Computed values

Task: estimate the HSE06 result for C13H21NO2S2 in P21.
Answer: calculated least direct gap 5.09 eV and calculated band gap with spin-orbit coupling 5.03 eV

Task: estimate the r2SCAN result for VNbSi in Pnma, No. 62.
Answer: mean Bader basin volume (Nb) 15.0 Å³, mean Bader basin volume (V) 11.2 Å³ and mean Bader basin volume (Si) 17.7 Å³

Q: What does r2SCAN+rVV10 give for MoW2Te2Se2S2 in P3m1, No. 156?
A: The formation energy is -0.52 eV/atom.

When Si (Fd-3m) is measured, the hole mass is 0.56 m_e (averaged value).
Q: What does r2SCAN give for Si in Cm, No. 8?
A: The hole mass (at 2° from c) is 0.22 m_e, the hole mass (along b) is 0.95 m_e and the hole mass (at 2° from the normal to the bc plane) is 1.7 m_e.

Q: What does r2SCAN give for Sn2Pd13 in P-1, No. 2?
A: The formation energy is -0.29 eV/atom.

Q: What does r2SCAN give for CaPdZn3 in Cmcm?
A: The width of hyperbolic range is 0.00 eV and the mean interband ε2 from 800 to 2500 nm is 49.

Q: What does r2SCAN give for MoEuO4Cl in P-1, No. 2?
A: The field gradient Vzz (Mo) is 6.30 ×10²¹ V/m², the field gradient's asymmetry (Mo) is 0.10, the quadrupole coupling size (Mo) is 3.35 MHz, the highest NQR line (Mo) is 1.00 MHz, the field gradient Vzz (Cl) is -5.40 ×10²¹ V/m² and the field gradient's asymmetry (Cl) is 0.17.

Q: What does r2SCAN+rVV10 give for AuGdBaTe3 in Cmcm, No. 63?
A: The distance to the next valence band of its spin is 0.08 eV.

Q: What does r2SCAN give for Pd2NiCo in P4/mmm, No. 123?
A: The electrons per atom (filled shells, Co 3d) is 7.6, the band centre from the Fermi level (filled shells, Co 3d) is -2.92 eV, the electrons per atom (filled shells, Ni 3d) is 8.8, the band centre from the Fermi level (filled shells, Ni 3d) is -1.80 eV, the electrons per atom (filled shells, Pd 4d) is 9.3 and the band centre from the Fermi level (filled shells, Pd 4d) is -3.33 eV.

Q: What does r2SCAN give for Fe3Ti2Ge in R-3m, No. 166?
A: The magnetic moment is 0.69 μB/atom.

In experiments on La2Te3 (I-43d), the band gap is 1.4 eV.
Task: estimate the r2SCAN+rVV10 result for La2Te3 in I-42d.
Answer: calculated band gap 1.27 eV

Task: estimate the r2SCAN result for SnZnV4C2 in P-6m2, No. 187.
Answer: magnetic moment 0.00 μB/atom

Q: What does r2SCAN give for Nb5Si3 in P63/mcm?
A: The permittivity at 633 nm (ε1) is 4.5 and the permittivity at 633 nm (ε2) is 28.

When SiC (3C, F-43m) is measured, the smallest direct gap is 5.8 eV (X5v-X1c critical point transition, assigned with band calculation, reflectivity).
Task: estimate the GW (G₀W₀@r2SCAN) result for SiC in P3m1, No. 156.
Answer: calculated least direct gap 4.22 eV, quasiparticle weight at valence top 0.80 and quasiparticle weight at conduction bottom 0.83

Q: What does r2SCAN give for Rh5Ni4 in I4/mmm, No. 139?
A: The permittivity at 633 nm (ε1) is -20 and the permittivity at 633 nm (ε2) is 31.

Task: estimate the r2SCAN result for CuY6S5 in C2/m, No. 12.
Answer: interband ε2 (0.5 eV) 34, interband ε2 (0.75 eV) 35, interband ε2 (1 eV) 33, interband ε2 (1.25 eV) 29, interband ε2 (1.5 eV) 19 and interband ε2 (2 eV) 9.0

Q: What does r2SCAN give for TaScGe in P4/nmm, No. 129?
A: The site moments (Sc) is 0.25 μB and the site moments (Ta) is 0.07 μB.

Q: What does r2SCAN give for Au4CuMg5 in P4/mmm, No. 123 (remark: metallic, and in good metals electrons carry most of the heat)?
A: The bulk over shear modulus is 2.60, the longitudinal sound speed is 3.77 km/s, the transverse sound speed is 1.90 km/s, the mean sound speed is 2.13 km/s, the Debye temperature is 247 K and the minimum lattice thermal conductivity is 0.64 W/(m K).

Q: What does r2SCAN give for InAuTi in P6_3/mmc, No. 194?
A: The absorption of a small sphere in water (400 to 700 nm) is 13 μm²/μm³ and the absorption of a small sphere in water (700 to 1350 nm) is 6.1 μm²/μm³.

Q: What does r2SCAN give for Sn3NiCu2S8 in R-3m, No. 166?
A: The hole mass (in the ab plane) is 1.4 m_e and the hole mass (along c) is 3.2 m_e.

Q: What does r2SCAN+rVV10 shifted to the HSE06 gap give for Ta2AuF12 in P-1, No. 2?
A: The onset of direct absorption at 1 per μm is 5.63 eV, the calculated onset above band gap is 2.44 eV, the onset of direct absorption at 10 per μm is 6.33 eV, the direct absorption at 589 nm is 0.00 per μm and the efficiency of an ideal solar cell 0.5 μm thick by direct absorption is 0.1 %.

Q: What does r2SCAN give for In5Ti3 in P2_1/m, No. 11?
A: The magnetic moment is 0.00 μB/atom.

Task: estimate the r2SCAN result for Al2ZnNi2 in P4/mbm, No. 127.
Answer: electrons per atom (filled shells, Ni 3d) 9.0, band centre from the Fermi level (filled shells, Ni 3d) -2.40 eV, electrons per atom (filled shells, Zn 3d) 10, band centre from the Fermi level (filled shells, Zn 3d) -7.81 eV, electrons per atom (filled shells, Al 3p) 2.6 and band centre from the Fermi level (filled shells, Al 3p) -4.35 eV

Q: What does r2SCAN+rVV10 shifted to the HSE06 gap give for TlNaRb2P2 in Ibam, No. 72?
A: The calculated onset above band gap is 0.21 eV, the onset of direct absorption at 10 per μm is 1.97 eV, the direct absorption at 589 nm is 12 per μm and the efficiency of an ideal solar cell 0.5 μm thick by direct absorption is 27.5 %.

Task: estimate the r2SCAN result for ordered Sr0.5Ca1.5Cu in C2/m, No. 12.
Answer: mean Bader charge (Sr) 1.07 e, mean Bader charge (Ca) 0.81 e and mean Bader charge (Cu) -1.70 e

Q: What does r2SCAN give for CuPt2SrSi2 in P-3m1, No. 164?
A: The permittivity at 633 nm (ε1) is -3.1 and the permittivity at 633 nm (ε2) is 7.6.

Q: What does r2SCAN+U shifted to the HSE06 gap give for AgNi(SO4)2 in P-1?
A: The refractive index at 589 nm (at 48° from a) is 1.05, the refractive index at 589 nm (at 37° from b) is 1.96 and the refractive index at 589 nm (at 46° from c) is 1.78.

Q: What does r2SCAN give for Ta2MnFe3 in P63/mmc?
A: The electrons per atom (filled shells, Ta 5d) is 4.1, the band centre from the Fermi level (filled shells, Ta 5d) is -2.48 eV, the electrons per atom (filled shells, Mn 3d) is 5.8, the band centre from the Fermi level (filled shells, Mn 3d) is -2.56 eV, the electrons per atom (filled shells, Fe 3d) is 6.7 and the band centre from the Fermi level (filled shells, Fe 3d) is -2.75 eV.

Task: estimate the r2SCAN result for VCrMnSe4 in Cm, No. 8.
Answer: quadrupole coupling size (Cr) 4.32 MHz, highest NQR line (Cr) 2.16 MHz, field gradient Vzz (V) -2.30 ×10²¹ V/m², field gradient's asymmetry (V) 0.70, quadrupole coupling size (V) 2.89 MHz and highest NQR line (V) 0.587 MHz

Q: What does r2SCAN give for WTi in P2_1/m, No. 11?
A: The shear modulus is 68.9 GPa, the Young's modulus is 185 GPa, the Poisson ratio is 0.34, the density is 11.9 g/cm³, the hydrostatic bulk modulus is 199 GPa and the universal anisotropy index is 0.19.

Task: estimate the r2SCAN+rVV10 result for C16H24CoN6O12 in P-1.
Answer: magnetic moment 0.05 μB/atom

Q: What does r2SCAN+rVV10 give for CaNaK2Br5 in Cmc2_1, No. 36?
A: The calculated band gap is 4.83 eV.